DFT results

H-covered Si(001)-(2×1) with unrebonded SB step edges, apart from the reacting sites, reaction Si2H6(g) → SiH3* + SiH3* (dissociative adsorption) at two neighbouring atoms of a step's edge (bare Si and bare Si), 4.73 nm² surface cell
functional: RPBE//r2SCAN+rVV10
remark: r2SCAN+rVV10 missed its lab check on barriers; a spin crossing wasn't calculated; its electronic state is in doubt
E_a from the adsorbed state: 0.80 eV
E_TS − E(separated reactants): 1.25 eV
barrier for the reverse reaction: 2.69 eV
overall kinetic barrier (largest cumulative energy climb between any state and a later one): 1.25 eV

α-cristobalite SiO2(101) with 4.9 single silanols per nm², etch step (*O)Si(OH)3 + H2O(g) + NH3(g) → *OH + NH3(g) + Si(OH)4(g) (H2O breaking the last Si-O back bond, with NH3 as the proton's relay; once the site has reacted with 2 H2O), 1.63 nm² cell
functional: r2SCAN+rVV10
remark: this method missed its lab check on barriers
E_a (from the adsorbed state): 1.09 eV
energy of the transition state with respect to the infinitely separated reactants: -0.25 eV
backward barrier from a reaction intermediate: 0.86 eV
max(E_later − E_earlier) over all pairs of states on the reaction pathway, desorption included: 2.04 eV